MgCe in P4/mmm, #123
functional: r2SCAN
normalized volume derivative of the magnetic moment, (V/M)(dM/dV): 0.44
modulus of hydrostatic compression: 31.9 GPa

Ti2CrS4 in C2/m, #12
functional: r2SCAN
normalized volume derivative of the magnetic moment, (V/M)(dM/dV): 1.23
modulus of hydrostatic compression: 75.5 GPa

Sc6CrBi2 in P-62m
functional: r2SCAN
normalized volume derivative of the magnetic moment, (V/M)(dM/dV): 0.78
modulus of hydrostatic compression: 63.8 GPa

CoFeTa4 in I422, #97
functional: r2SCAN
normalized volume derivative of the magnetic moment, (V/M)(dM/dV): 3.46
modulus of hydrostatic compression: 211 GPa